Relaxed structures from a DFT study of Ag on Ga's site in GaP (F-43m)

They can include metastable forms, forms that only their symmetry keeps from distorting, and reference structures, such as a clean host or a free molecule. Many lattices were held, and may come from another functional. Learned potentials proposed many of the starting structures, and made any amorphous part.

A supercell with the defect (1 Ag, 107 Ga and 108 P atoms, charge -2), relaxed in r2SCAN:
216
Lattice="0 0 16.3558 0 16.3559 0 -16.3559 0 0" pbc="T T T"
Ga -10.922 0 0
Ga -5.433 0 0.002
Ga -13.636 2.72 0.046
Ga -8.178 2.724 0
Ga 0.001 5.434 -0.001
Ga -10.894 5.462 0.004
Ga -13.632 8.178 0
Ga -8.178 8.178 -0.001
Ga -2.724 8.177 0
Ga -5.462 10.894 0.005
Ga 0 10.922 0
Ga -8.178 13.632 0.001
Ga -2.718 13.637 0.047
P -14.956 1.402 1.4
P -9.544 1.363 1.363
P -4.072 1.36 1.362
P -12.243 4.113 1.363
P -6.814 4.089 1.364
P -1.359 4.072 1.361
P -14.993 6.812 1.362
P -9.533 6.823 1.366
P -4.089 6.814 1.364
P -12.267 9.543 1.364
P -6.823 9.533 1.367
P -1.363 9.544 1.362
P -4.112 12.244 1.363
P -14.997 12.285 1.359
P -9.543 12.268 1.364
P -12.285 14.996 1.359
P -6.812 14.994 1.363
P -1.4 14.957 1.399
Ga -13.638 0.046 2.718
Ga -8.178 0 2.724
Ga -16.309 2.719 2.72
Ga -10.908 2.729 2.729
Ga -5.439 2.713 2.714
Ga -13.627 5.449 2.728
Ga -8.176 5.45 2.726
Ga -2.714 5.438 2.714
Ga -10.906 8.18 2.726
Ga -5.45 8.176 2.726
Ga 0 8.178 2.723
Ga -13.643 10.918 2.713
Ga -8.181 10.906 2.726
Ga -2.729 10.907 2.728
Ga -10.918 13.643 2.713
Ga -5.449 13.628 2.729
Ga -0.047 13.638 2.718
Ga -2.719 16.309 2.719
P -12.245 1.363 4.112
P -6.814 1.364 4.089
P -1.361 1.36 4.072
P -14.993 4.113 4.112
P -9.538 4.091 4.092
P -4.086 4.085 4.086
P -12.265 6.819 4.091
P -6.814 6.813 4.09
P -1.364 6.814 4.088
P -14.993 9.543 4.088
P -9.543 9.542 4.09
P -4.092 9.537 4.091
P -1.363 12.244 4.111
P -12.271 12.271 4.085
P -6.819 12.265 4.091
P -14.997 14.996 4.071
P -9.543 14.992 4.089
P -4.112 14.993 4.112
Ga -0.001 0 5.434
Ga -13.628 2.729 5.449
Ga -2.714 2.713 5.439
Ga -5.448 5.447 5.448
Ga -13.63 8.181 5.45
Ga -2.727 8.176 5.45
Ga -10.909 10.91 5.447
Ga -13.643 13.643 5.438
Ga -2.729 13.627 5.448
Ga -10.895 0.005 5.462
Ga -8.177 2.726 5.451
Ga -16.352 5.462 5.462
Ga -10.905 5.452 5.452
Ga -8.178 8.178 5.45
Ga -5.452 10.904 5.452
Ga -0.006 10.894 5.461
Ga -8.18 13.63 5.45
Ga -5.462 16.351 5.462
P -14.994 1.362 6.811
P -9.533 1.365 6.823
P -4.089 1.364 6.814
P -12.265 4.091 6.818
P -6.814 4.089 6.814
P -1.364 4.088 6.814
P -14.99 6.823 6.823
P -9.54 6.815 6.816
P -4.09 6.813 6.814
P -12.266 9.543 6.813
P -6.816 9.54 6.816
P -1.367 9.533 6.822
P -14.993 12.267 6.813
P -9.542 12.266 6.814
P -4.092 12.265 6.818
P -12.268 14.992 6.813
P -6.823 14.989 6.823
P -1.363 14.993 6.812
Ga -13.632 0 8.178
Ga -8.178 0.001 8.179
Ga -2.723 0 8.178
Ga -10.906 2.726 8.18
Ga -5.45 2.726 8.177
Ga 0 2.724 8.178
Ga -2.726 5.45 8.176
Ga -13.63 5.45 8.18
Ga -8.178 5.45 8.178
Ga -10.905 8.179 8.178
Ga -5.451 8.178 8.178
Ga -0.001 8.178 8.178
Ga -13.63 10.907 8.175
Ga -8.178 10.906 8.178
Ga -2.726 10.906 8.18
Ga -10.906 13.63 8.176
Ga -5.45 13.63 8.18
Ga 0 13.632 8.178
P -12.267 1.364 9.542
P -6.822 1.365 9.534
P -1.362 1.362 9.544
P -14.992 4.089 9.542
P -9.542 4.09 9.543
P -4.091 4.09 9.539
P -12.265 6.814 9.542
P -6.815 6.815 9.541
P -1.366 6.822 9.533
P -14.99 9.533 9.532
P -9.54 9.541 9.54
P -4.09 9.542 9.542
P -12.265 12.265 9.537
P -6.814 12.266 9.543
P -1.364 12.267 9.542
P -14.993 14.993 9.544
P -9.533 14.99 9.533
P -4.089 14.992 9.543
Ga -5.461 0.005 10.895
Ga 0.001 0 10.922
Ga -13.642 2.714 10.917
Ga -8.179 2.726 10.906
Ga -2.728 2.728 10.908
Ga -10.908 5.448 10.908
Ga -5.451 5.451 10.905
Ga -0.005 5.462 10.894
Ga -13.63 8.177 10.905
Ga -8.177 8.178 10.905
Ga -2.726 8.179 10.906
Ga -16.351 10.894 10.893
Ga -10.904 10.905 10.904
Ga -5.447 10.909 10.909
Ga -13.627 13.628 10.907
Ga -8.176 13.63 10.907
Ga -2.714 13.642 10.917
Ga -10.894 16.352 10.894
P -4.11 1.362 12.246
P -1.361 4.111 12.245
P -14.993 12.244 12.243
P -12.244 14.993 12.244
P -14.995 1.36 12.284
P -9.541 1.364 12.268
P -12.269 4.086 12.27
P -6.817 4.091 12.266
P -14.992 6.814 12.266
P -9.541 6.814 12.266
P -4.09 6.817 12.265
P -12.264 9.538 12.264
P -6.813 9.542 12.266
P -1.364 9.542 12.267
P -9.538 12.265 12.265
P -4.085 12.271 12.271
P -6.813 14.992 12.268
P -1.36 14.995 12.284
Ga -8.177 0 13.633
Ga -2.717 0.045 13.638
Ga -10.917 2.714 13.642
Ga -5.447 2.728 13.628
Ga -0.044 2.718 13.638
Ga -13.641 5.439 13.641
Ga -2.728 5.448 13.628
Ga -8.179 5.45 13.63
Ga -10.905 8.176 13.629
Ga -5.449 8.179 13.63
Ga 0 8.178 13.632
Ga -13.627 10.908 13.627
Ga -8.176 10.906 13.63
Ga -2.714 10.917 13.642
Ga -16.31 13.635 13.636
Ga -10.908 13.628 13.627
Ga -5.438 13.642 13.644
Ga -13.638 16.309 13.638
P -12.284 1.36 14.995
P -6.811 1.362 14.994
P -1.399 1.4 14.956
P -14.994 4.073 14.995
P -9.541 4.089 14.992
P -4.11 4.111 14.994
P -12.267 6.814 14.991
P -6.822 6.822 14.99
P -1.362 6.812 14.993
P -14.994 9.545 14.993
P -9.533 9.533 14.99
P -4.089 9.542 14.992
P -12.245 12.245 14.993
P -6.814 12.267 14.993
P -1.361 12.284 14.995
P -14.958 14.955 14.955
P -9.544 14.993 14.994
P -4.071 14.996 14.997
Ga -2.717 2.718 16.312
Ga -13.638 13.638 16.31
Ag -0.002 0.002 16.354
Ga -5.461 5.461 16.351
Ga -10.894 10.894 16.35
